Calculations on ZrNbSe3Te (space group Pm) (+1.5% biaxial strain in the (001) plane) with rVV10 yield a volume of 26.0 Å³/atom. With r2SCAN meta-GGA, we obtain for BeCu2SnSe4 (space group Ama2) a volume of 21.7 Å³/atom. With r2SCAN+D3(BJ), we obtain for C₄H₁₀N₂S₄ (space group P2₁/c, No. 14) (pressure: 8 GPa) (remark: doubtful: the k-mesh, or the interpolation on it, may be too coarse) a volume of 8.6 Å³/atom. Calculations on NaSbV4O12 (space group P-1) (+3% biaxial strain in the (001) plane) with DFT (PBEsol) yield a volume of 14.9 Å³/atom. With HSE06 hybrid DFT, we obtain for Ca₃Mg₆Sb₂NAs₃ (space group P31m, No. 157) a volume of 24.1 Å³/atom. Calculations on Br₃F (space group Cmc2₁, No. 36) (pressure: 6 GPa) with r2SCAN+D3(BJ) yield a volume of 21.5 Å³/atom. With SevenNet-0 (machine-learned potential), we obtain for Bi₂OS₂ (space group P2₁/c, No. 14) a volume of 22.3 Å³/atom. Calculations on HfTaTi2O8 (space group C2/m) (+1.5% biaxial strain in the (001) plane) with CHGNet 0.3.0 (machine-learned potential) yield a volume of 11.7 Å³/atom.